{"formula": "ZrNb5C5", "sg": "C2/m", "case": "(101) surface", "xc": "r²SCAN", "γ_surf [J/m^2]": 1.89}